Calculated properties

* Hf₅Sn₃/α-Ga₂O₃ (0001) Schottky contact: r2SCAN with HSE06 band edges (remark: this method failed its lab check) n-type barrier height 0.32 eV, p-type barrier height 4.31 eV
* amorphous HfO2 on Si3Ge: dielectric-dependent PBE0 (remark: a learned potential made the glass; this method failed its lab check) computed energy gap of the insulator 6.232 eV
* ZrTe₃ (001) (P2₁/m)/CrB₄ (101) (Pnnm) stack: r2SCAN+rVV10 work of separation 0.83 J/m², shortest nearest-neighbour distance across the interface 2.37 Å, contact potential across the interface -0.40 eV
* Ta (110) (Im3̄m)/Nb₂O₅ (001) (C2/c) stack: r2SCAN+rVV10 shortest nearest-neighbour distance across the interface 2.06 Å, interface dipole barrier -0.45 eV